Calculated properties

According to r2SCAN+rVV10, layered hexagonal AlN doped with 8.33 cat% Lu, held flat (on a wurtzite-phase (0001) template at -3% epitaxial strain, single quasirandom Al44Lu4N48 supercell) (remark: not checked against measurements) has an energy relative to the wurtzite film of 661.7 meV per formula unit.

At the HSE06 on r2SCAN+rVV10 geometries level, layered hexagonal AlN doped with 33.3 cat% Sc, held flat (on a wurtzite-phase (0001) template at +1% epitaxial strain, single quasirandom Al32Sc16N48 supercell) (remark: not checked against measurements) shows an energy relative to the wurtzite film of 166.0 meV per formula unit.

According to r2SCAN, layered hexagonal (held flat) GaN with Sc on 8.33% of the cation sites (clamped to the wurtzite phase's (0001) plane at -1% biaxial strain, one quasi-random Ga44Sc4N48 cell) (remark: not checked against measurements) has an energy relative to the wurtzite film of 557.5 meV per formula unit.

According to LDA, layered hexagonal AlN doped with 33.3 cat% Gd, held flat (on a wurtzite-phase (0001) template at -1% epitaxial strain, single quasirandom Al32Gd16N48 supercell) (remark: not checked against measurements) has an energy relative to the wurtzite film of 411.5 meV per formula unit.

At the r2SCAN level, layered hexagonal (held flat) Al0.75Sc0.25N with B on 8.33% of the cation sites (clamped to the wurtzite phase's (0001) plane at 0% biaxial strain, one quasi-random Al32Sc12B4N48 cell) (remark: not checked against measurements) shows an energy relative to the wurtzite film of 215.8 meV per formula unit.

According to LDA, layered hexagonal GaN doped with 8.33 cat% Gd, held flat (on a wurtzite-phase (0001) template at +3% epitaxial strain, single quasirandom Ga44Gd4N48 supercell) (remark: not checked against measurements) has an energy relative to the wurtzite film of 373.4 meV per formula unit.

According to r2SCAN+rVV10, layered hexagonal (held flat) AlN with Lu on 33.3% of the cation sites (clamped to the wurtzite phase's (0001) plane at -3% biaxial strain, one quasi-random Al32Lu16N48 cell) (remark: not checked against measurements) has an energy relative to the wurtzite film of 531.3 meV per formula unit.

According to RPA@r2SCAN on r2SCAN+rVV10 geometries, layered hexagonal (held flat) GaN (clamped to the wurtzite phase's (0001) plane at -1% biaxial strain) (remark: not checked against measurements) has an energy relative to the wurtzite film of 656.4 meV per formula unit.